Simulation summary

Crystal, Space group, Functional, Real part of the relative permittivity at 633 nm, Imaginary part of the dielectric function at 633 nm
Sc₃PdN, Pm-3m, r²SCAN, 7.2, 11
Cu₂PSe₄, I-42m, r²SCAN, 7.5, 3.0